orthorhombic Pd2SrAs3P (Imm2) by r²SCAN → ρ 5.950 g/cm³, avg. NN distance rNN 2.480 Å, cell length a 5.720 Å, b-axis length 7.417 Å, c lattice constant 7.317 Å, average bond length from P to its 4 closest atoms 2.337 Å
monoclinic Sn3Ge2Si (Cm) by PET-OMAD-S (machine-learned potential) → elastic-constant Debye temperature TD 240.6 K
monoclinic Bi3Te2Se2 (C2/m), (110) facet, 12.5 Å film by GGA-PBEsol → calculated band gap 0.00 eV
monoclinic GaBaF5 (C2/c) by r²SCAN → average electron effective mass 0.58 m0
tetragonal RuW8 (I4/mmm), (100) facet, 9.4 Å film by HSE06 → density of states N(E) averaged over approximately EF ± 0.2 eV 0.647 states/eV per atom
Sr3Ag8In3 (C2/m) by r²SCAN → density of states N(E) averaged over approximately EF ± 0.4 eV 0.429 states/eV per atom
rhombohedral Al2PAs (R-3m) by r2SCAN+D4 → V/N 16.9 Å^3/atom
Ni3In (Pm-3m) by PBEsol+DMFT → max. long-lived d moment (PM state) 0.192 μ_B, maximum instantaneous local moment of a d shell 0.998 μ_B, quasiparticle mass renormalization 1.852
orthorhombic Al8Pt2Rh5Ir (Fmmm) by r²SCAN → ρ 10.05 g/cm³, avg. NN distance rNN 2.587 Å, average bond length from Rh to its 14 closest atoms 2.778 Å, average bond length from Ir to its 14 closest atoms 2.774 Å
tetragonal GaRh2BaAs (I4mm), (100) facet, 8.4 Å film by r2SCAN+SOC (remark: doubtful: it includes the strain energy of another functional's geometry) → γ_surf 1.10 J/m^2
TaNi7 (Fm-3m), neutral Ni vacancy (next to 12 Ni), 32-atom cell by PBEsol+DMFT → max. long-lived d moment (PM state) 0.439 μ_B, maximum instantaneous local moment of a d shell 1.056 μ_B
tetragonal ZnCuBa2O4 (P4/mmm), Li_Cu, 1 in 4 by r2SCAN+SOC → density of states N(E) averaged over approximately EF ± 0.4 eV 0.067 states/eV per atom
Nb4CrN5 (I4/m), (100) surface, 10.3 Å film by r2SCAN+rVV10 → near-EF spin polarization 13.93 %, maximum spin magnetic moment on a single atom 2.975 μ_B
SrNiCuSi (P-6m2), (11-20) surface, 10.1 Å film by HISS → vacuum work function 3.21 eV
hexagonal ZnTe (P63mc), (10-10) facet, 7.4 Å film by LDA → IP 5.35 eV [expt.: ZnTe (F-43m): ionisation energy 5.79 eV]
Sc2S2BrI, V_Sc^{×} (next to 2 I and 4 S) in a sheet, 36-atom cell, from the pure elements by MACE-MPA-0 (machine-learned potential) → defect formation energy 6.29 eV
tialite (TiAl2O5), Cr_Al, 8.33% Cr by r2SCAN+rVV10 → net spin magnetization integrated over the cell 3 μ_B, maximum spin magnetic moment on a single atom 2.461 μ_B
tetragonal VAgBeO4 (I-4), Be_i^{×}, 35-atom cell by GGA-PBEsol → net spin magnetization integrated over the cell 2 μ_B, maximum spin magnetic moment on a single atom 0.715 μ_B
orthorhombic GaAgS2 (Pna21), (010) facet, 7.9 Å film by GGA-PBEsol → γ_surf 0.39 J/m^2
B19 TiPd (Pmma) by HSE06 → density of states N(E) averaged over approximately EF ± 0.4 eV 0.772 states/eV per atom
trigonal PtTiS3Se (P3m1) by rVV10 → density of states N(E) averaged over approximately EF ± 0.4 eV 0.361 states/eV per atom
Pd2AuCuSn4, (10-10) film, about 11 Å thick, with Pb for the outermost Sn by HISS+SOC → calculated band gap 0.00 eV
HfNbSn2S8 (P3m1), Sb substituting for Sn (site 2 of 2), 1 in 6 by HSE06+D3(BJ) → substitution energy 1.42 eV
RuRhAlSi (F-43m) by r²SCAN → V/N 12.7 Å^3/atom